DFT results

When the reaction Ir(EtCp)(CO)2* → Ir(CO)2* + (EtCp)* on Ir(111) precovered with 1.9 (EtCp) per nm² (slab cell with a surface area of 1.61 nm²) is calculated with harmonic transition-state theory on rev-vdW-DF2 (remark: this method missed its lab check on clean surfaces' barriers; an adsorbate's ring lies on the surface, and has nearly left its metal; the barrier may be too high, as the path starts above the reactants' lowest state; may be too fast, as any rise to the separated fragments isn't counted), the 200 °C forward rate constant, log10(k/s⁻¹) is 5.9, the 300 °C forward rate constant, log10(k/s⁻¹) is 7.3 and the 400 °C forward rate constant, log10(k/s⁻¹) is 8.2.

When a pair made of Ti substituting for Si and P substituting for Si in beta-N₄Si₃ (charge 0, spin 1/2, about C1 symmetry, nucleus: P with 4 N at 1.58 to 1.67 Å, part of the defect, 3.01 Å from the atom with the most spin) is calculated with DD-PBE0 on HSE06 geometries (remark: the isotropic part lacks core polarization), the A_iso(³¹P) is 109 MHz and the dipolar ³¹P hyperfine coupling T (A∥ = A_iso + 2T) is 5.18 MHz.

We ran r2SCAN+rVV10 on rev-vdW-DF2 geometries on an ordered monolayer of the amine C18H39N (R-NH2 → RNH2*, R = octadecyl) on bare monoclinic ZrO2(001) (3.73 molecules per nm², 1 per cell) (remark: this kind of calculation missed its lab check; such changes were mostly too negative; the surface may rebuild to a lower form) and found that its work function shift relative to the uncoated surface, from the vacuum potential step in the absence of band bending is -2.33 eV.

We ran LC-ωPBE-D3(BJ)/SMD//B3LYP-D4 on the aqueous cleavage of the Si-H bond of Si(SiH3)3-H (a cluster model of silicon) by HF (1 further explicit water, etchant at 1 mol/L, direct path with no adduct) (remark: this method missed its lab check; the change with temperature is unreliable) and found that its log10 of the per-bond transition state theory rate in s⁻¹ at 80 °C in 1 M etchant is -12.4.

When a surface Co atom (bonded to 9 Co, and to I of the adsorbate; 0.1 Å above the adsorbate-free surface's top heavy atom; one of 2 alike) beside intact adsorbed EtI on clean Co(0001) (coverage = 1.19/nm2) is calculated with r2SCAN on r2SCAN+rVV10 geometries (remark: at best metastable, as a reacted form is lower), the Bader atomic charge q(Co) in the electronic ground state is 0.00 e, the QTAIM charge of Co in the presence of the core hole, including the hole's charge is -0.09 e, the local spin moment m_s(Co) in the ground state is 1.75 Bohr magnetons and the local spin moment of Co in the presence of the core hole is 0.46 Bohr magnetons.

We ran r2SCAN molecular dynamics on the recoil ejection of GeF from the surface of initially bare Ge(100), with buckled dimers (p(2×2)), then modified (added F: 1.6 per nm²) (kick along the outward normal to the group GeF as a whole, which has 3 Ge-Ge bonds to the surface and whose Ge lies 1.68 Å below the highest atom, 1.28 nm² cell at 0 K, one trajectory after a recoil of 5.713 eV) and found that its local moment μ(GeF) (within atomic spheres, t = 15.78 fs) is 0.00 Bohr magnetons, its local moment μ(GeF) (within atomic spheres, t = 33.19 fs) is 0.00 Bohr magnetons, its local moment μ(GeF) (within atomic spheres, t = 52.72 fs) is 0.17 Bohr magnetons, its local moment μ(GeF) (within atomic spheres, t = 75.6 fs) is 0.19 Bohr magnetons, its local moment μ(GeF) (within atomic spheres, t = 105.02 fs) is 0.18 Bohr magnetons and its local moment μ(GeF) (within atomic spheres, t = 134.44 fs) is 0.19 Bohr magnetons.

We ran HSE06-D3(BJ)//r2SCAN+rVV10 on the reaction O-H* + SiMe2Cl2 → O-SiMe2Cl* + HCl (first ligand exchange) on a-SiO₂ at a surface coverage of 4.1 OH/nm² (A_cell = 1.45 nm²) (remark: one patch of a glass that a learned potential made) and found that its theoretical HOMO–LUMO gap of the thin slab before reaction (including surface states) is 7.32 eV, its highest occupied level of the slab relative to the vacuum level before the reaction is -9.09 eV, its slab LUMO energy relative to vacuum before the reaction step is -1.78 eV, its theoretical transition-state bandgap of the thin slab with surface states included is 5.87 eV, its theoretical gap between the highest occupied and lowest unoccupied levels of the reacted thin slab (surface states included, any gaseous product removed) is 6.84 eV and its vacuum-aligned highest occupied eigenvalue of the slab in the final state without any gas-phase product is -8.20 eV.

When Bi interstitial in a-MoN (relaxed from the largest voids, site-averaged) is calculated with RPBE on r2SCAN geometries (remark: the same calculation in r2SCAN missed its lab check; a learned potential made the glass; the glass settled further at some sites; single hops understate the barrier to diffusion), the migration barrier of the lowest-energy single hop, relative to its starting site is 1.86 eV and the dissolution energy at the saddle point of the lowest-barrier hop, relative to bulk Bi is 4.31 eV.

When the aqueous reaction in which the HO₂⁻ anion oxidizes the germanium–silicon bond of the SiGe model cluster Ge(SiH₃)F₂-SiH₃ (explicit solvation by 3 extra waters, 1 molar etchant, oxidation in more than one elementary step) is calculated with ωB97M-V/SMD//B3LYP-D4 (remark: this method missed its lab check; rough, as its top isn't a saddle; ωB97M-V's barriers for Ge and SiGe are far above those from measured etch rates), the effective activation Gibbs energy at 25 °C (maximum rise above the lowest preceding minimum, reactants and off-path minima included) is 54.2 kJ mol⁻¹ and the log10 of the per-bond transition state theory rate in s⁻¹ at 25 °C in 1 M etchant is 3.3.

We ran r2SCAN+rVV10//rev-vdW-DF2 on the reaction OH* → H* + O* on Al/Cu-terminated θ-CuAl2(101) (remark: not checked against measurements) and found that its energy change of the surface reaction, each species adsorbed on its own is -0.76 eV.

We ran r²SCAN on tetragonal Al₃Ru₂ (I4/mmm, no. 139) (Os₂Al₃-type, uniaxial tension along [110], other stress components relaxed) (remark: not checked against measurements; approximate; only a few wavevectors were tested) and found that its critical true stress σ_c (phonon instability occurs first) is 23.9 GPa and its engineering strain at which the crystal first becomes unstable in tension is 9.8 %.

We ran LAK on r2SCAN geometries on an In atom (bonded to 6 O at 2.09 to 2.30 Å) in amorphous In-Ga-Zn oxide (In:Ga:Zn = 2:3:1) (defect-free, quenched sample 5) (remark: such values missed their lab check, which had only other elements; a learned potential made the glass; the sign means little, as η is near 1) and found that its C_Q(¹¹⁵In) is -108 MHz.

We ran TASK on O interstitial near the amorphous ZrO₂/amorphous Al₂O₃ interface (depth 2.7 Å in a-Al₂O₃ from interface 1, q = +2: 1 Al and 1 O neighbours, q = -2: 2 Al and 1 Zr neighbours) (remark: one site in one model; a metastable level in HSE06; the same calculation in HSE06 missed its lab check) and found that its E_t − E_v (+2/+1), a-ZrO₂ is 0.53 eV and its E_t − E_v (+1/0), a-ZrO₂ is 0.35 eV.

When the etch step (*Si)3Si• + C2F6(g) → (*Si)3SiF + CF3(CF2)(g) (the dangling bond taking F from C2F6) on Si(111) with a single hydrogen atom chemisorbed on each first-layer silicon atom (A_cell = 1.15 nm²) is calculated with transition-state theory on RPBE//r2SCAN+rVV10 (remark: r2SCAN+rVV10 missed its lab check on barriers; semilocal DFT tends to lower or remove radicals' barriers), the log₁₀[r(1 Torr, 25 °C)/s⁻¹] for reaction from the gas phase (r per free site) is -16.0, the log₁₀[r(1 Torr, 250 °C)/s⁻¹] for reaction from the gas phase (r per free site) is -8.1 and the log₁₀[r(1 Torr, 600 °C)/s⁻¹] for reaction from the gas phase (r per free site) is -3.7.

When F occupying an interstitial site under the Ni-terminated (100) surface of delta-Ni₂Si (cell axes ordered b < a < c, 5.7 atoms/nm² of F (3 per cell), weakest-bound adatom at its most stable site with depth 2.15–4.3 Å, remaining adatoms on the surface) is calculated with rev-vdW-DF2 (remark: metastable, as a structure with a displaced host atom lies over 1 eV lower), the F vibrational frequency (lowest of three modes, frozen lattice) is 250 1/cm, the F vib. freq. (fixed host, 2nd highest of 3 modes) is 317 1/cm and the frozen-host frequency of the hardest of the three vibrational modes of the fluorine atom is 387 1/cm.

When a pair made of substitutional N and substitutional Ge in cubic C (Fd-3m, no. 227) (most stable configuration of each charge state) is calculated with HSE06, the thermodynamic transition level ε(+1/0) relative to the valence band maximum at a hydrostatic volumetric strain of -1.5% is 3.748 eV, the thermodynamic transition level ε(+1/0) relative to the valence band maximum at a hydrostatic volumetric strain of +1.5% is 3.583 eV, the (+1/0) transition level above the valence band maximum under -2% biaxial (001) in-plane strain, for the lowest-energy orientation is 3.484 eV, the (+1/0) transition level above the valence band maximum under +2% biaxial (001) in-plane strain, for the lowest-energy orientation is 3.107 eV, the (+1/0) charge transition level above the VBM at -1% strain under uniaxial stress along [110], most favorable defect orientation is 3.605 eV and the (+1/0) charge transition level above the VBM at +1% strain under uniaxial stress along [110], most favorable defect orientation is 3.447 eV.

When Si_Ti-doped cubic SrTiO₃ (Pm-3m) at 6.25% Ti-site occupancy (1.0×10^21 cm^-3) (without spin-orbit coupling, periodic arrangement of neutral dopant atoms, undoped bulk r2SCAN cell dimensions) is calculated with r²SCAN (remark: not checked against measurements), the M_rms·V_cell for dopant scattering of electrons (q = 0.80 Å⁻¹, states 0.09 eV from E_c) is 51 eV Å³.

When a 4-atom Ti cluster on bare rutile TiO2(110) (lowest flat-lying form) is calculated with r2SCAN+rVV10 (remark: its magnetic state differs between methods; depends on the slab's thickness), the shortest Ti-Ti bond length in the cluster is 3.06 angstrom, the shortest adsorbate–O(surface) distance is 1.96 angstrom, the cluster net charge from Bader analysis is 4.83 e, the net Hirshfeld spin moment of the cluster is 4.4 Bohr magnetons and the energy to detach the cluster from the support with its shape held frozen (positive if bound) is 15.62 eV.

We ran r²SCAN on an O atom (bonded to 3 In and 1 Ga; 2.68 Å from the defect) at an O vacancy holding one H (charge +1; as H on metal; the missing O was bonded to 2 In and 1 Ga; nearest metals In at 2.0 Å, Ga at 2.0 Å, In at 2.1 Å, Ga at 3.2 Å and Zn at 3.6 Å) in amorphous In-Ga-Zn-O (In:Ga:Zn = 2:1:2) (remark: not checked against measurements; a learned potential made the glass; includes a lasting rearrangement of the glass; without the cell's charged background, about 0.2 eV higher per unit of positive charge; with the core hole its sign may differ) and found that its initial-state contribution to the O 1s binding energy shift from the average over O atoms in the defect-free film is -0.14 eV and its initial-state oxygen 1s core-electron binding energy minus that of the same atom without the defect is -0.01 eV.

We ran HSE06 on Gd on Mg's site in Mg3CdTe4 (P-43m) (an ordered alloy) (remark: this method missed its lab check) and found that its lower limit of the stable charge states is -1 e.

We ran r²SCAN on Ta migration by the vacancy mechanism in NbB2 (P6/mmm) (on Nb's site, paired with a vacancy of Nb) (remark: not checked against measurements; the ideal crystal is unstable in this method) and found that its solute–vacancy binding energy (positive = attractive) is 0.06 eV.

We ran r²SCAN on a pair made of Ti substituting for In and C substituting for O in cubic In₂O₃ (most stable configuration of each charge state) (remark: the supercell may bias an open shell's anisotropy; not checked against measurements) and found that its biaxial strain coefficient of the defect formation energy ((001) plane, tensile positive), lowest value over all orientations, charge state +2, Fermi energy at the valence-band edge is -67 meV/%, its biaxial strain coefficient of the defect formation energy ((001) plane, tensile positive), highest value over all orientations, charge state +2, Fermi energy at the valence-band edge is 82 meV/%, its rate of change of the formation energy with uniaxial-stress tensile strain along [110], q = +2, Fermi energy at the valence band edge, lowest value over orientations is -26 meV/% and its formation energy change per unit tensile strain under [110] uniaxial stress, highest value over orientations, q = +2, E_F at the valence band maximum is 38 meV/%.

When Na on Mg's site next to Na on Mg's site in MgO (Fm-3m) (in its lowest form at each charge) is calculated with HSE06 (remark: not checked against measurements), the relaxation volume at charge -1, Fermi level at the top of the valence band is 11.5 Å³ and the relaxation volume at charge -1, Fermi level at the bottom of the conduction band is 1.2 Å³.

We ran PBEsol on r2SCAN geometries on interstitial H (0.9 Å outside the electrode's outer plane that the polarization points away from; nearest its centre are H at 0.0 Å, W at 1.9 Å and W at 1.9 Å) in a stack of W(001)/o-Hf₀.₅Zr₀.₅O₂/W(001) capacitor with an excess of 6.0 O/nm² (remark: atoms' shifts narrowly missed their lab check; one small model of the interface; the stack has a lower, rebuilt form) and found that its average initial-state W 4f BE shift due to the defect for 2 atoms 1.9 Å from its center is 0.12 eV, its initial-state Hf 4f BE with the defect minus that without it, for one atom 2.3 Å from the defect center is 0.03 eV, its initial-state ΔBE(O 1s) due to the defect (avg. of 2 atoms, lower ΔBE of 2 site types 2.4 Å from defect center) is -0.10 eV, its defect-induced O 1s BE shift without final-state effects (mean of 2 atoms 2.4 Å from the defect center, higher signed value of the 2 site types there) is 0.01 eV, its average initial-state W 4f BE shift due to the defect for 2 atoms 2.9 Å from its center is 0.07 eV and its initial-state O 1s BE with the defect minus that without it, for one atom 3.1 Å from the defect center is -0.03 eV.

We ran TASK on V_O with 2 added H near the a-SiO₂/a-InGaZnO₄ interface (distance from interface 2 into the amorphous SiO₂: 5.6 Å) (remark: one site in one model; a metastable level in HSE06; the passivant doesn't stay bonded at the defect; includes a wider rearrangement of the stack; an unsure charge correction; its depth differs with its charge; the same calculation in HSE06 missed its lab check) and found that its E_t − E_v (+4/+2), a-InGaZnO₄ is 2.12 eV.

When a Zn atom (with a share of the trapped electrons; neighbours O at 1.91, 1.96 and 2.37 Å; nearest metal Zn at 2.43 Å; 1.7 Å from the defect) at an O vacancy (charge 0; the missing O was bonded to 4 Zn; nearest metals Zn at 1.6 Å, Zn at 1.7 Å, Zn at 1.8 Å, Zn at 2.5 Å and In at 3.0 Å) in amorphous oxide of In and Zn in the atomic ratio 1:5 is calculated with r2SCAN ΔSCF (remark: not checked against measurements; a learned potential made the glass; it may ionize in a larger cell), the E_B(Zn 2p) − ⟨E_B(Zn 2p, defect-free film)⟩ is 0.14 eV.

When SiH4 adsorbed on Si-terminated tetragonal MoSi2(112) precovered with 3.6 (Cp) per nm² (slab cell with a surface area of 1.65 nm²) is calculated with rev-vdW-DF2 (remark: the search may have missed a lower arrangement of the layer), the Bader charge on the adsorbate (net) is 0.00 e, the Δφ on adsorption is 0.00 eV and the ω_max of the adsorbate (harmonic) is 2188 1/cm.

When a pair made of interstitial Ga and Ca substituting for Ga in GaN (charge 0, atom: N with 3 Ga at 1.89 Å and 1 Ca at 2.21 Å, 2.2 Å from the defect) is calculated with r²SCAN, the ground-state q_Bader(N) is -1.67 e and the defect-induced change in the Bader charge on nitrogen is -0.06 e.

When W substituting for C in 4H-CSi (P6₃mc, no. 186) (4H polytype, hexagonal C site, charge state +2, W relaxed off-center, resembling a vacancy-interstitial pair) is calculated with HSE06 (remark: from a small supercell, whose images affect the defect strongly), the on-site force constant of W along the softest direction is 24.0 eV/Å², the middle eigenvalue of the on-site force-constant matrix of W is 41.0 eV/Å² and the on-site spring constant k_max of tungsten in the direction of greatest stiffness is 42.5 eV/Å².

When the band of the antisymmetric C-H stretch of CH3 bonded to three Ru (2 modes per cell) at the reacting site after the step InMe3 → InMe2* + Me* on clean Ru(0001) (1.0 nm² per periodic cell) is calculated with rev-vdW-DF2 (remark: the product may have lower forms), the average interatomic distance in the bonds that stretch is 1.125 angstrom.

We ran PBEsol on r2SCAN geometries on dissolved Ca in Au (Fm-3m) (remark: the same calculation in r2SCAN missed its lab check on differences between solutes) and found that its activation energy for vacancy-mediated diffusion at equilibrium, referenced to the most stable site is 1.15 eV.

We ran rev-vdW-DF2 on the reaction CH3CO* → CH3* + CO* on Rh(100) (remark: not checked against measurements) and found that its energy change of the surface reaction, each species adsorbed on its own is -0.16 eV.